| Compound | Method | Remark | Result |
|---|---|---|---|
| Im-3m V(100) on P63mc AlN(10-10) | r²SCAN+rVV10 with HSE06 band edges | this method failed a lab check: a barrier's change between two metals on one substrate | n-type SBH 1.73 eV; p-type SBH 3.91 eV |
| tetragonal BPO4(100)/cubic AgCl(110) | r²SCAN+rVV10 with HSE06 band edges | - | valence-band edge of BPO4 above that of AgCl -5.52 eV; conduction-band edge of BPO4 above that of AgCl 1.76 eV |